At the mBEEF level, Cl substituting for O (next to 4 Mg and 2 Ni) in MgNiO2 (space group Pmmm) (1 in 24) (remark: doubtful) shows a total magnetization of the cell of 0.000 Bohr magnetons and a maximum spin magnetic moment on a single atom of 1.535 Bohr magnetons.